Compound & System & Functional & Remark & Result \\
\hline
gaseous Au(PF3) & name: (trifluorophosphine)gold & G0W0@ωB97X-D3(BJ)//ωB97X-D3(BJ) & not checked against measurements & BE of occupied level 13 (levels counted from the highest, degeneracies grouped) 20.1 eV; BE of occupied level 14 (levels counted from the highest, degeneracies grouped) 23.3 eV; BE of occupied level 15 (levels counted from the highest, degeneracies grouped) 39.0 eV; BE of occupied level 16 (levels counted from the highest, degeneracies grouped) 40.5 eV \\
gaseous BMe2(OEt) & name: ethoxydimethylborane & G0W0@ωB97X-D3(BJ)//ωB97X-D3(BJ) & not checked against measurements & BE of occupied level 13 (levels counted from the highest, degeneracies grouped) 20.6 eV; BE of occupied level 14 (levels counted from the highest, degeneracies grouped) 22.1 eV; BE of occupied level 15 (levels counted from the highest, degeneracies grouped) 22.8 eV; BE of occupied level 16 (levels counted from the highest, degeneracies grouped) 24.4 eV; BE of occupied level 17 (levels counted from the highest, degeneracies grouped) 31.5 eV \\
gaseous MoF5(SMe) & name: pentafluoro(methanethiolato)molybdenum & G0W0@ωB97X-D3(BJ)//ωB97X-D3(BJ) & not checked against measurements & BE of occupied level 13 (levels counted from the highest, degeneracies grouped) 16.1 eV; BE of occupied level 14 (levels counted from the highest, degeneracies grouped) 16.6 eV; BE of occupied level 15 (levels counted from the highest, degeneracies grouped) 17.2 eV; BE of occupied level 16 (levels counted from the highest, degeneracies grouped) 17.7 eV; BE of occupied level 17 (levels counted from the highest, degeneracies grouped) 17.7 eV; BE of occupied level 18 (levels counted from the highest, degeneracies grouped) 18.4 eV \\
gaseous ScCl3(PMe3) & name: trichloro(trimethylphosphine)scandium & G0W0@ωB97X-D3(BJ)//ωB97X-D3(BJ) & not checked against measurements & BE of occupied level 13 (levels counted from the highest, degeneracies grouped) 23.6 eV; BE of occupied level 14 (levels counted from the highest, degeneracies grouped) 25.3 eV; BE of occupied level 15 (levels counted from the highest, degeneracies grouped) 39.2 eV \\
gaseous Ni(CO)3(OH2) & name: aquatricarbonylnickel & G0W0@ωB97X-D3(BJ)//ωB97X-D3(BJ) & not checked against measurements & BE of occupied level 13 (levels counted from the highest, degeneracies grouped) 34.6 eV \\
gaseous NbF5(py) & name: pentafluoro(pyridine)niobium & G0W0@ωB97X-D3(BJ)//ωB97X-D3(BJ) & not checked against measurements & BE of occupied level 13 (levels counted from the highest, degeneracies grouped) 16.3 eV; BE of occupied level 14 (levels counted from the highest, degeneracies grouped) 17.0 eV; BE of occupied level 15 (levels counted from the highest, degeneracies grouped) 17.1 eV; BE of occupied level 16 (levels counted from the highest, degeneracies grouped) 17.4 eV; BE of occupied level 17 (levels counted from the highest, degeneracies grouped) 19.0 eV; BE of occupied level 18 (levels counted from the highest, degeneracies grouped) 21.7 eV \\
gaseous SiCl4(PMe3) & name: tetrachloro(trimethylphosphine)silicon & G0W0@ωB97X-D3(BJ)//ωB97X-D3(BJ) & - & BE of occupied level 13 (levels counted from the highest, degeneracies grouped) 19.2 eV \\
gaseous Si(SiH3)F2 & name: difluoro(silyl)silicon & G0W0@ωB97X-D3(BJ)//ωB97X-D3(BJ) & not checked against measurements & BE of occupied level 13 (levels counted from the highest, degeneracies grouped) 37.4 eV \\